Calculated properties

When Li$_{7}$MoO$_{6}$ (space group No. 1) is calculated with r²SCAN+U, the calculated band gap is 1.36 eV.

When B$_{2}$In$_{3}$O$_{12}$Ta$_{3}$ (space group No. 189) is calculated with DFT-r2SCAN, the field gradient Vzz (In) is 2.86 ×10²¹ V/m², the field gradient's asymmetry (In) is 0.45, the quadrupole coupling size (In) is 53.3 MHz, the highest NQR line (In) is 8.74 MHz, the field gradient Vzz (Ta) is -10.9 ×10²¹ V/m² and the field gradient's asymmetry (Ta) is 0.03.

We ran DFT-r2SCAN on HfMn$_{8}$Ta$_{3}$ (space group No. 156) and found that its magnetic moment is 0.44 μB per atom.

When YPd6Zn5 (space group Cmmm) is calculated with DFT-r2SCAN, the unscreened plasma energy of free electrons is 4.82 eV, the least unscreened plasma energy over polarisations is 4.05 eV, the lowest plasmon is 11.45 eV, the plasmonic quality −ε1/ε2 at 633 nm is 0.43, the sunlight absorbed by an opaque piece is 38 % and the daylight through a 10 nm film is 32 %.